First-principles data

trigonal tellurium (Te) (P3_121) by DFT (PBEsol) (remark: doubtful: it relaxed to a cell whose proportions differ from the given one's by over 8%) → frequency of the lowest Γ-point optical mode (negative values denote imaginary frequencies) 81.85 cm⁻¹